Calculations on a surface Cu atom (bonded to O, and to N of the adsorbate; 0.6 Å below the adsorbate-free surface's top heavy atom) beside intact adsorbed aniline on bare, unpassivated (111) Cu₂O (surface concentration Γ = 0.81 nm⁻²) with r²SCAN ΔSCF on r²SCAN+rVV10 geometries (remark: its lab check passed, but had no case like this; another termination may be more stable; the surface is metastable, as it has a lower form; includes a rearrangement of the slab; less sure for a transition metal in a compound) yield a ΔEB(Cu 2p3/2) relative to the substrate line of 0.46 eV, a Cu 2p3/2 initial-state shift vs. the substrate line of 0.01 eV and a final-state (screening) contribution to the Cu 2p3/2 binding energy shift from the substrate line of 0.45 eV.